Simulation summary

Calculations on Ti substituting for Nb (Ti_Nb) in Nb₂FeBa₃O₉ [P3̄m1] (sublattice concentration 1/6) with PBEsol yield an average DOS within approximately ±0.4 eV of the Fermi level of 0.169 states/eV per atom, a spin polarization around the Fermi energy of -99.68 %, a net magnetic moment of the simulation cell (spin only) of 13 μB and a maximum local spin moment of 3.680 μB.

With PET-OMAD-S (machine-learned potential), we obtain for Cd₂Pb₄TeSSe₄ [C2] an enthalpy of formation of -0.47 eV per atom.